Computed values

[r²SCAN] Sc2Fe in P-1: bulk modulus = 68 GPa
[r²SCAN+rVV10] Na2MgF4 in I4/mmm: bulk modulus = 64 GPa
[r²SCAN] LuZrO3F in Pc: bulk modulus = 160 GPa
[r²SCAN+U+rVV10] Cs3MnI5 in I4/mcm: bulk modulus = 12 GPa
[r²SCAN] D024 HfPt3: bulk modulus = 251 GPa
[r²SCAN] ordered Sr0.5Ca0.5S in Fd-3m: bulk modulus = 57 GPa
[r²SCAN] TiTaMoAu in P4/nmm: bulk modulus = 196 GPa
[r²SCAN] CaSi10N14 in P3m1: bulk modulus = 235 GPa